Computed values

## beryllium and silicon co-doped AlN, hexagonal BN-like polymorph with planarity enforced, 4.17% and 4.17% of cation sites respectively, fully relaxed, single Al44Be2Si2N48 SQS
r2SCAN+rVV10 results
mean Al charge state from Bader partitioning, positive for electron loss: 2.53 e
mean Be charge state from Bader partitioning, positive for electron loss: 1.75 e
mean Si charge state from Bader partitioning, positive for electron loss: 3.17 e
mean N charge state from Bader partitioning, positive for electron loss: -2.52 e

## bixbyite In2O3 in Ia-3, vacancy of In next to a vacancy of O, on the In site with 6 O neighbours at a mean 2.19 Å, net spin 2 μB at charge +3 and 1 μB at charge +2
HISS results
remark: the same atoms are lower as another defect; such values missed their lab check
vertical photoluminescence energy for electron capture at charge +3: 1.43 eV

## LaAlO3 (amorphous), reaction Al-O + H2O → Al-OH + H-O of one molecule with one Al-O bond, at one 1.76 Å bond picked for a low transition state and for a low product, with the attacked Al bonded to 4 O, and the leaving O to 2 Al and 1 La at angles of 95° and 121° to the bond
r2SCAN+rVV10 results
remark: this method missed its lab check on reaction energies; a learned potential made the glass; other bonds change too; the search is unsure in glasses with a metal; the attacked bond doesn't fully break; the energy may include a settling of the glass
energy of reaction from the separated gas molecule and glass, negative when energetically favored: -1.64 eV

## the transition state of the gas-phase protolysis AlH(CH3)2 + H2 → AlH2(CH3) + CH4, singlet path
ωB97X-D3(BJ) results
length of the Al-C bond being cleaved: 2.13 Å
MBO of the breaking Al–C bond: 0.65
breaking H-H bond distance: 1.06 Å
H-H Mayer bond order (breaking bond): 0.39
forming Al–H bond length: 1.75 Å
Mayer bond order (MBO) of the Al–H bond being formed: 0.47

## the reaction Ru(cymene)(tmm)* → Ru(cymene)* + tmm* on Ru(0001) precovered with 5.0 H per nm², 1.59 nm² cell, cymene: p-cymene, tmm: trimethylenemethane
optB88-vdW//rev-vdW-DF2 results
remark: the same calculation in rev-vdW-DF2 missed its lab check on clean surfaces' barriers; the search may have missed a lower arrangement of the layer; any barrier to entering the layer is left out; DFT didn't follow the whole path
ETS − E(gas-phase reactant): -0.75 eV

## gas-phase dissociative ionization e⁻ + Hf(allyl)(NMe2)3 → Hf(NMe2)3⁺ + allyl + 2 e⁻
PBE0-D3(BJ)//ωB97X-D3(BJ) results
remark: not checked against measurements
thermochemical onset at 0 K: 8.10 eV

## slab model of the monoclinic Hf0.5Zr0.5O2 (-111) surface (P21/c, free-standing, 6 cation layers), Hf and Zr in alternate planes, with 2 H2O taken up on each face, doped with 1 Si for Hf per 44 Å² cell, dopants in the outermost cation layer at the face with the higher vacuum level before doping
LDA on r2SCAN+rVV10 geometries results
remark: not checked against measurements; includes a lasting rearrangement of the host
Si substitution energy referenced to α-cristobalite (taken up) and monoclinic HfO2 (given off): 0.348 eV per Si

## amorphous gallium-zinc oxide (5:1 Ga:Zn), O atom (neighbours Ga at 1.79 Å (which has 4 O), Ga at 1.96 Å (5 O), Zn at 1.97 Å (4 O)), quenched sample no. 8, free of defects, convolved with a 1 eV broadening function, energies calibrated on the observed peak of ZnO
r2SCAN with a full core hole results
remark: such values missed their lab check; a learned potential made the glass
O K-edge onset energy (σ = 0.25 Mb): 532.49 eV
normalized first moment of the O K-edge XAS spectrum over 528–548 eV: 538.54 eV
photon energy of the 1st of 2 absorption maxima at the oxygen K edge: 534.2 eV
position of the 2nd of 2 oxygen K-edge absorption peaks: 538.8 eV